Crystal, Case, Method, ³⁵Cl quadrupole coupling constant [MHz], Voronoi spin population of the atom [electrons]
sapphire (aluminium oxide), "substitutional chlorine on the oxygen site adjacent to substitutional gallium on the aluminum site, charge +2, spin 1/2, about C1 symmetry, nucleus: Cl with 3 Al at 2.14 to 2.27 Å and 1 Ga at 2.33 Å, part of the defect, 2.76 Å from the atom with the most spin", DD-PBE0 on HSE06 geometries, 14.0, 0.005